Na₄CaO₃ (P1̄, No. 2) by r²SCAN => net spin moment 0.00 Bohr magnetons per atom
Cr₂TiO₆ (P2₁, No. 4) by r²SCAN+rVV10 => net spin moment 0.44 Bohr magnetons per atom
NaTmMg₂Pb₄ (I4/mmm, No. 139) by r²SCAN => calculated density 8.51 g/cm^3, energy above the lowest-energy combination of other phases 35 meV per atom, N(E_F) 0.45 per eV per atom
Li₂RhF₇ (P4₂/m, No. 84), species: F2 by GGA-PBE => F₂ release energy 1.56 eV per molecule, relative mass loss Δm/m_0 for the first F₂ release step 7.6 %
Ni5Pt4Al7 (P-43m) by GGA-PBE => net spin moment 0.00 Bohr magnetons per atom
U₄Pd₇Ga₆ (Im3̄m, No. 229) by GGA-PBE => formation enthalpy -0.36 eV per atom
Hg₃Re₂O₈ (P1̄, No. 2), no spin by r²SCAN+rVV10 => mean atomic volume 17.9 Å³/atom
Fe₃GaO₆ (Pc, No. 7) by r²SCAN => net spin moment 0.00 Bohr magnetons per atom
AcBi₃Fe₄O₁₂ (Pm, No. 6) by r²SCAN+U => net spin moment 0.00 Bohr magnetons per atom
tin(II) thiocyanate (Sn(SCN)₂) (P1̄, No. 2) by r²SCAN+rVV10 => net spin moment 0.00 Bohr magnetons per atom
KTiF₅ (I2₁2₁2₁, No. 24) by GGA-PBEsol => theoretical bandgap 4.78 eV
MnTcF₆ (R3̄, No. 148) by r²SCAN => formation enthalpy -2.67 eV per atom
Be₂PN₃ (Cmc2₁, No. 36) by HSE => theoretical bandgap 5.15 eV
BaNiOF₂ (P4/mmm, No. 123) by r²SCAN+U => theoretical minimum direct band gap 3.07 eV
CsHgPO₄ (C2, No. 5) by r²SCAN+rVV10 => calculated density 5.33 g/cm^3, atomization energy per atom 4.23 eV per atom
ReOsAl₃Si (P4/mmm, No. 123) by r²SCAN => mean atomic volume 13.7 Å³/atom
Sc₂FeCo₃ (R3̄m, No. 166) by r²SCAN => largest local moment 2.60 μB, magnetization 0.70 T, magnitude of the spin polarisation P at the Fermi energy 51 %, energy of the lowest non-ferromagnetic order relative to the ferromagnetic state 105 meV per magnetic atom
Ta₂Nb₃C₃Te₄ (P3m1, No. 156) by GGA-PBE => net spin moment 0.00 Bohr magnetons per atom
Tl₂Hg₃S₄ (C2/c, No. 15) by r²SCAN => −ΔE_rxn for O₂ uptake 4.13 eV per molecule, first-step gravimetric O₂ capacity 5.6 %
La2ReO6 (P21/c) by GGA-PBEsol (remark: the magnetic order is undecided) => largest local moment 0.37 μB, magnetization 0.09 T, magnitude of the spin polarisation P at the Fermi energy 96 %, energy of the lowest non-ferromagnetic order relative to the ferromagnetic state 3 meV per magnetic atom
BaYCuMnO₅ (P4/nmm, No. 129) by HSE => mean atomic volume 12.6 Å³/atom
ReC4N3 (R-3c) by r²SCAN => calculated density 5.75 g/cm^3, energy above the lowest-energy combination of other phases 976 meV per atom, atomization energy per atom 5.59 eV per atom, N(E_F) 0.03 per eV per atom
U₄Os₇Be₆ (Im3̄m, No. 229) by r²SCAN => largest local moment 0.83 μB, magnetization 0.17 T, magnitude of the spin polarisation P at the Fermi energy 42 %, energy of the lowest non-ferromagnetic order relative to the ferromagnetic state 13 meV per magnetic atom
LaCu₅S₄ (P2/c, No. 13) by GGA-PBE => formation enthalpy -0.66 eV per atom